LuFeNSe [P4/mmm] by PBEsol (remark: not the ground state) => ΔEf -0.6 eV per atom